ZnTa$_2$O$_6$ in No. 136 by BEEF-vdW => calculated maximum bandgap in the neighbourhood of the Fermi energy 2.990 eV, calculated HOMO-LUMO energy gap ΔE$_{HL}$ 2.990 eV; vs measured: ZnTa2O6 (Pbcn): band gap 4.36 eV
2H-SiC, Pb incorporated on the Si sublattice, 2.78% Pb by r²SCAN => calculated maximum bandgap in the neighbourhood of the Fermi energy 2.622 eV, calculated HOMO-LUMO energy gap ΔE$_{HL}$ 2.622 eV; vs measured: undoped SiC (2H, P63mc): band gap 3.2 eV